Task: estimate the transition-state theory on HSE06-D3(BJ)//r2SCAN+rVV10 result for the etch step (*O)2SiF(OH) + HF(g) + NH3(g) → (*O)2SiF2 + H2O(g) + NH3(g) (HF replacing OH, with NH3 as the proton's relay) on α-quartz SiO2(0001) with a geminal silanol density of 9.7 nm⁻² (simulation cell of 1.44 nm²) (remark: r2SCAN+rVV10 missed its lab check on barriers; a higher saddle may lie on the way; a proton is already shared or passed in the adsorbed state; the products lie above the transition state; the saddle covers only a later part of the step; the saddle may be that of another motion).
Answer: base-10 logarithm of the first-order rate constant in s⁻¹ for reaction of the adsorbed reactant at 25 °C 1.0, base-10 logarithm of the first-order rate constant in s⁻¹ for reaction of the adsorbed reactant at 250 °C 6.8 and base-10 logarithm of the first-order rate constant in s⁻¹ for reaction of the adsorbed reactant at 600 °C 9.9

Q: What does transition-state theory on rev-vdW-DF2//r2SCAN+rVV10 give for the reaction Si-N-H* + AlCl3 → Si-N-AlCl2* + HCl (next cycle's ligand exchange; following N-H* + SiCl4 → N-SiCl3* + HCl and then N-SiCl3* + NH3 → N-SiCl2(NH2)* + HCl and then N-SiCl2(NH2)* + NH3 → N-SiCl(NH2)2* + HCl and then N-SiCl(NH2)2* + NH3 → N-Si(NH2)3* + HCl; the grafted Si is bonded to one NH of the surface) on β-Si3N4(0001) slab with 6.0 NH2 and 6.0 NH surface sites per nm² (in-plane supercell area of 1.50 nm²) (remark: r2SCAN+rVV10 missed its lab check on barriers; the products lie above the transition state)?
A: The log10 of the first-order rate constant in s⁻¹ for barrier crossing from the adsorbed state at 100 °C is 2.1, the log10 of the first-order rate constant in s⁻¹ for barrier crossing from the adsorbed state at 200 °C is 4.2, the log10 of the first-order rate constant in s⁻¹ for barrier crossing from the adsorbed state at 300 °C is 5.6 and the log10 of the first-order rate constant in s⁻¹ for barrier crossing from the adsorbed state at 400 °C is 6.6.

Q: What does transition-state theory on rev-vdW-DF2//r2SCAN+rVV10 give for the reaction Ge-H* + AlMe3 → Ge-AlMe2* + CH4 (ligand exchange on a hydrogen-ended surface) on Ge(111), with one H on each top Ge atom (A = 1.25 nm² per surface cell) (remark: not checked against measurements)?
A: The log₁₀ of the first-order rate constant for reaction from the adsorbed state, in s⁻¹, at 300 °C is 4.8 and the log₁₀ of the first-order rate constant for reaction from the adsorbed state, in s⁻¹, at 400 °C is 5.9.